Simulation summary

When the reaction O-[C6H11]* + Ru(EtCp)2 → O-Ru(EtCp)* + [C6H11]EtCp (Ru(EtCp)2 = bis(ethylcyclopentadienyl)ruthenium) at a full inhibitor layer of 3-hexyne (bound by hexyne + H* → C6H11*; 2.8 per nm²) on Cu2O(100) with 5.6 bridging OH per nm² (a model of copper's native oxide) (1.43 nm² cell, gas at 10 Pa) is calculated with transition-state theory on optB88-vdW//r²SCAN+rVV10 (remark: not checked against measurements; from a constrained structure, not a true saddle; with estimated vibrations), the log10 of the rate constant of the reaction from the adsorbed state in s⁻¹ (250 °C) is -33.8.

We ran transition-state theory on optB88-vdW//r²SCAN+rVV10 on the reaction MoO2Cl2 → MoOCl2* + O* on Si(100)-(2×1) with H-Si-Si-H surface dimers (one H per dimer atom) (at a gas pressure of 10 Pa, in a 1.18 nm² simulation cell) (remark: r2SCAN+rVV10 missed its lab check on sticking probabilities; a lower, reacted state exists; a spin crossing wasn't calculated; a structure isn't fully relaxed; the path was followed in a higher electronic state; with estimated vibrations) and found that its log10 of the rate constant of the reaction from the adsorbed state in s⁻¹ (250 °C) is 1.7.

When the reaction Si(NCO)4 → Si(NCO)3* + NCO* at a full inhibitor layer of aniline (bound by aniline → C6H6N* + ½ H2; 5.4 per nm²), less one molecule per cell, on clean Cu(111) (at a gas pressure of 10 Pa, in a 1.48 nm² simulation cell) is calculated with transition-state theory on rev-vdW-DF2//r²SCAN+rVV10 (remark: not checked against measurements; a higher saddle may lie on the way; a surface atom is drawn up, over an unknown barrier; an unconfirmed saddle; with estimated vibrations), the log10 of the rate constant of the reaction from the adsorbed state in s⁻¹ (250 °C) is -14.6.

When the reaction [C6H5O]* + HfCl4 → Cl* + [C6H5O]HfCl3 at a full inhibitor layer of phenol (bound by phenol → C6H5O* + H*; 1.7 per nm²), less one molecule per cell, on a-Si3N4 with 4.3 NH2/nm² and 4.3 NH/nm² (at a gas pressure of 10 Pa, in a 1.16 nm² simulation cell) is calculated with transition-state theory on optB88-vdW//r²SCAN+rVV10 (remark: not checked against measurements; an unconfirmed saddle; its edge-sharing tetrahedra may be unusually reactive; one patch of a glass that a learned potential made; the slab has a lower form; with estimated vibrations), the log10 of the rate constant of the reaction from the adsorbed state in s⁻¹ (250 °C) is -7.9.